Simulation summary

amorphous InGaZnO4 cooled from the melt at 270 K/ps, In atom (bonded to 5 O; 3.52 Å from the defect) at an O vacancy holding one H (charge -1; as H on metal; the missing O was bonded to 2 In and 2 Zn; nearest metals Zn at 1.9 Å, In at 2.0 Å, In at 2.5 Å, Zn at 2.8 Å and In at 3.5 Å) | LAK on r2SCAN geometries (remark: such values missed their lab check, which had only other elements; a learned potential made the glass; metals trap two of the electrons, and in HSE06 such forms are almost never as stable as charge +1; includes a lasting rearrangement of the glass) | ¹¹⁵In nuclear quadrupole coupling constant (C_Q) 197 MHz